DFT results

compound, symmetry, system, functional, remark, result
Si₅C, #119, +2.25% equibiaxial strain in (001), PET-OMAD-S (machine-learned potential), -, "energy relative to the unstrained cell 8.785 meV/atom; mean in-plane stress, positive in tension 3.778 GPa"
HfSeH₂, #166, -1% equibiaxial strain in (0001), MACE-MPA-0+D3(BJ) (machine-learned potential), -, "energy relative to the unstrained cell 2.233 meV/atom; mean in-plane stress, positive in tension -2.933 GPa"
CsKAg₂ZrS₄, #3, -1.2% equibiaxial strain in (010), DFT-PBEsol, -, "energy relative to the unstrained cell 1.482 meV/atom; mean in-plane stress, positive in tension -0.755 GPa"
LuScAs2O8, I-4m2, +4.5% shear strain between [001] and [100], optB88-vdW, -, energy relative to the unstrained cell 6.281 meV/atom; shear stress 3.308 GPa
CdSnS₂, #12, +1.2% equibiaxial strain in (001), DFT-PBEsol, -, "energy relative to the unstrained cell 2.205 meV/atom; mean in-plane stress, positive in tension 1.341 GPa"
Hg3SSe2, P3m1, -2.4% uniaxial strain along [11-20], DFT-r2SCAN, -, "energy relative to the unstrained cell 1.854 meV/atom; uniaxial stress, positive in tension -0.904 GPa"
Ba₄BiAsO₈, #65, uniaxial [100] strain of +1.5%, DFT-PBEsol, -, "energy relative to the unstrained cell 1.375 meV/atom; uniaxial stress, positive in tension 1.778 GPa"
Cd₅S₃Te₂, #119, uniaxial [001] strain of -1.5%, DFT-PBEsol, -, "energy relative to the unstrained cell 0.444 meV/atom; uniaxial stress, positive in tension -0.330 GPa"
Cs₂CaCd₂Se₄, #12, -2% equibiaxial strain in (010), DFT-PBEsol, -, "energy relative to the unstrained cell 3.740 meV/atom; mean in-plane stress, positive in tension -0.987 GPa"
Sn₆STe₅, #164, -1.5% equibiaxial strain in (101̄0), PET-OMat-S (machine-learned potential), -, "energy relative to the unstrained cell 2.202 meV/atom; mean in-plane stress, positive in tension -0.783 GPa"
InGa₂TeSe₂, #156, +2.4% equibiaxial strain in (0001), r2SCAN+D3(BJ), -, "energy relative to the unstrained cell 9.290 meV/atom; mean in-plane stress, positive in tension 2.120 GPa"
CdHgS2, I-42d, +1% biaxial strain in the (100) plane, Stillinger-Weber (force field), -, "energy relative to the unstrained cell 1.538 meV/atom; mean in-plane stress, positive in tension 0.975 GPa"
cubic SrCl₂, -, -1.5% equibiaxial strain in (001), DFT-PBEsol, -, "energy relative to the unstrained cell 3.581 meV/atom; mean in-plane stress, positive in tension -1.286 GPa"
antiperovskite Ti₃InN, -, uniaxial [001] strain of +4.5%, AM05, doubtful, energy relative to the unstrained cell 4.109 meV/atom
HgZn₃STe₃, #156, +2.4% equibiaxial strain in (101̄0), revPBE0, -, "energy relative to the unstrained cell 8.790 meV/atom; mean in-plane stress, positive in tension 2.004 GPa"
ScAl₃N₄, #38, +2% equibiaxial strain in (010), DFT-PBEsol, -, "energy relative to the unstrained cell 9.589 meV/atom; mean in-plane stress, positive in tension 6.808 GPa"
tetragonal PbTiO3, P4mm, -3.6% uniaxial strain along [100], MS-B86bl, -, "energy relative to the unstrained cell 6.687 meV/atom; uniaxial stress, positive in tension -4.269 GPa"
In₅PAs₂Sb₂, #44, sheared by +3.6% between the [100] and [001] axes, PET-MAD-S 1.6 (machine-learned potential), -, energy relative to the unstrained cell 3.941 meV/atom; shear stress 1.158 GPa
SrPt₂Hg₃, #191, sheared by +2.25% between the [0001] and [112̄0] axes, MACE-MPA-0 (machine-learned potential), -, energy relative to the unstrained cell 1.106 meV/atom; shear stress 0.670 GPa
Be3HgTe4, P-43m, "+3% biaxial strain in the (110) plane, other dimensions held", DFT-r2SCAN, -, "energy relative to the unstrained cell 17.50 meV/atom; mean in-plane stress, positive in tension 3.419 GPa"
BaSrTe₂, #123, "ε = +2% along [001], all other strain components zero", DFT-r2SCAN, -, "energy relative to the unstrained cell 3.472 meV/atom; uniaxial stress, positive in tension 1.354 GPa"
CaF2, Fm-3m, +3.38% shear strain between [110] and [001], DFT (LDA), -, energy relative to the unstrained cell 1.768 meV/atom; shear stress 1.305 GPa
rock-salt TaC, -, uniaxial [110] strain of +4.5%, DFT-HSE06, doubtful, energy relative to the unstrained cell 34.45 meV/atom
InNiF₆, #148, uniaxial [0001] strain of -1.5%, PET-OMat-S (machine-learned potential), -, "energy relative to the unstrained cell 0.376 meV/atom; uniaxial stress, positive in tension -0.515 GPa"